{"compound": "RbKMnF6", "space_group": "F-43m, No. 216", "system": "(110)-oriented surface, 11.8 Å thick film", "method": "r²SCAN", "ionization energy [eV]": 8.05}
{"compound": "sodium peroxide", "space_group": "P63/mmc, No. 194", "system": "(11-20)-oriented surface, 3.7 Å thick film", "method": "r2SCAN+D4", "ionization energy [eV]": 2.53}